formula & case & method & remark & core-level Al 2p3/2 binding-energy shift (relative to the substrate's own line) [eV] \\
\hline
clean NiAl(110) & surface Al atom (bonded to 6 Ni and 4 Al, and to Ni of the adsorbate; level with the adsorbate-free surface's top heavy atom) beside reacted Ni(CO)4 (split into C3NiO3 (on Al and Ni) and CO (on Ni)), coverage 1.08 per nm² & PBEsol ΔSCF on r²SCAN+rVV10 geometries & its lab check passed, but had no case like this; other products may be lower & 0.05 \\